Simulation summary

We ran r2SCAN meta-GGA on Pb5ZrTi4O15 (#35) (T/K = 300) and found that its median free path of the heat carriers is 12 nm, its median vg (heat carriers) is 2.5 km/s and its median relaxation time τ of the heat carriers is 6.2 ps.